First-principles data

crystal  case  functional  remark  energy of the heaped or upright form less the flat-lying form [eV]
cluster of 5 Rh atoms on Rh(111)  adsorption only, no surface reaction  RPBE  the same calculation in r2SCAN+rVV10 missed its lab check; its magnetic state differs between methods  0.68
Au5 cluster on Ru(0001)  adsorption only, no surface reaction  RPBE  the same calculation in r2SCAN+rVV10 missed its lab check; a larger cell may hold a lower, longer shape  0.31